First-principles data

When a sheet of ordered InTe0.5Se0.5 (R3m, rhombohedral) (2 layers) is calculated with PBEsol+D3(BJ) (remark: doubtful), the CBM depth below vacuum is 3.8 eV.

When the (11-20) face of Ga3AsSb2 (P3m1, trigonal) (4.3 Å film) is calculated with PET-OMAD-S (machine-learned potential), the surface energy γ is 0.5 J/m2.

We ran DFT (PBE) on the (110) face of Fe3Si (triiron silicide) (Fm-3m, cubic) (9.9 Å film) and found that its surface energy γ is 2.3 J/m2.

When the (010) surface of SiO2 (Pna21) (7.1 Å film) is calculated with DFT (PBEsol), the mean nearest-neighbour distance is 1.585 Å, the film thickness (nucleus to nucleus) is 5.873 Å and the shortest interatomic distance is 1.521 Å.

When Sb3AsO6 (P2_1, monoclinic) is calculated with PBE+D3(BJ), the harmonic average of the effective mass of holes over crystal directions is 1.405 m₀ and the ΔE_mix vs. P21/c As2O3 and P21/c Sb2O3 is -7.704 meV atom⁻¹.

We ran rev-vdW-DF2 on GeSb2Se2Te2 (R3m, rhombohedral) (remark: without LO-TO splitting) and found that its highest phonon wavenumber at q = 0 (without LO–TO splitting) is 183 cm⁻¹.

We ran PET-MAD-S 1.6 (machine-learned potential) on PbSi5Ge3C3 (Cm, monoclinic) and found that its atomic volume is 17 Å^3/atom.

When the (110) face of ordered In0.5Ga0.5Se (P4/mmm, tetragonal) (11.3 Å film) is calculated with PBEsol+D3(BJ), the average DOS within approximately ±0.2 eV of the Fermi level is 0.400 states/eV per atom.

We ran WC on the (10-10) surface of HfZr2N3 (P-3m1) (5.5 Å film) and found that its calculated electronic band gap is 0.0 eV.

We ran AM05 on the (110) surface of tetragonal WSi2 (I4/mmm) (4.5 Å film) (remark: doubtful: it includes the strain energy of another functional's geometry) and found that its surface energy γ is 2.5 J/m2.

When Ga substituting for Si in HgSiN2 (R3m) (1 in 7) is calculated with PBE+D3 (remark: doubtful: the average over energy may be far from the value at the Fermi level itself, and can even change the other way), the average DOS within approximately ±0.4 eV of the Fermi level is 0.193 states/eV per atom.

We ran DFT (PBE) on the (110) face of AgPdAl2 (Fm-3m, cubic) (8.9 Å film) and found that its average DOS within approximately ±0.2 eV of the Fermi level is 0.301 states/eV per atom.